First-principles data

## CsCl-type HfCo, (110) slab, 11.1 Å thick film
PET-OMat-S (machine-learned potential) results
surface energy: 1.52 J/m2

## TiTa₂Ru₃ (P4/mmm), (101) slab, 8.7 Å thick film
PBEsol results
surface energy: 2.95 J/m2

## NiSi (Pmmn), (010) slab, 9.9 Å thick film
MACE-MPA-0 (machine-learned potential) results
remark: doubtful
surface energy: 1.66 J/m2

## Sc₃AlN₄ (P2₁/m), (010) slab, 7.7 Å thick film
PET-MAD-S 1.6 (machine-learned potential) results
surface energy: 3.01 J/m2